DFT results

ScGeSb3Te7 (P3m1), Bi substituting for Te (site 6 of 7), 1 in 28
functional: HSE06
remark: doubtful: it includes the strain energy of another functional's geometry
substitution energy: 1.24 eV

Mo2C (P-31m), Re substituting for Mo, 1 in 18
functional: PBEsol
substitution energy: 0.52 eV